First-principles data

* Zr2SnS5Se in P3m1, at 3 GPa: DFT (LDA) calculated lowest direct band-gap energy E_dir 0.981 eV